hybrid DFT (HSE06) predicts that Ti4InPb in No. 38 (1:1 superlattice) has an electronic density of states near the Fermi level (within about 0.4 eV) of 0.650 states/eV per atom.
DFT-PBEsol gives In2BiAs in P-4m2 an E_f of -0.03 eV atom⁻¹.
HSE06+D3(BJ) predicts that USb2O6 in No. 12 (remark: doubtful) has an electron effective mass of 6.53 m_0.
hybrid DFT (HSE06) predicts that Ba4Pt2AuZn in No. 187 has an electronic density of states near the Fermi level (within about 0.4 eV) of 0.596 states/eV per atom.
DFT (r2SCAN) predicts that Ti2SnC MAX phase in P63/mmc has a calculated E_gap of 0.00 eV.
hybrid DFT (HSE06) predicts that ZrMnCoPb in F-43m (remark: not the ground state; doubtful: the cells may be in different spin or electronic states, so their differences needn't come from the stated change) has a magnetization M of 1.14 μB/atom.
PET-OMat-S+D3(BJ) (machine-learned potential) gives Cs2LuScTe4 in No. 166 (1:1 superlattice) a shear modulus (VRH average) of 18.79 GPa, a VRH-averaged elastic modulus E of 46.99 GPa, an elastic stiffness c11 of 54.49 GPa, an elastic stiffness c12 of 15.50 GPa, an elastic stiffness c13 of 20.26 GPa and an elastic stiffness c33 of 62.60 GPa.
hybrid DFT (HSE06) gives GaBiAl2O6 in No. 146 (1:1 superlattice) an E_f of -2.24 eV atom⁻¹.
rVV10 predicts that NbSeS in No. 156 (3:3 superlattice) has a B0 of 49 GPa.
HSE03 predicts that B1 zirconium nitride has an electronic density of states near the Fermi level (within about 0.4 eV) of 0.285 states/eV per atom.
hybrid DFT (HSE06) gives Sc4AuCu2Cd in No. 166 an electronic density of states near the Fermi level (within about 0.4 eV) of 0.540 states/eV per atom.
hybrid DFT (HSE06) gives Pd4Ag2ZnHg in P4/mmm (1 + 1 superlattice) (remark: doubtful: it relaxed to a cell whose proportions differ from the given one's by over 8%) an average volume per atom of 16.2 A^3/atom.